Simulation summary

[DFT-PBEsol] YHf2Zr [P-6m2], at 1.5 GPa: calculated Eg = 0.0 eV
[vdW-DF-C09] SnPtS3Se [P3m1], -2.4% (0001) biaxial strain (remark: without LO-TO splitting): highest-frequency Γ mode without LO–TO splitting = 347 cm-1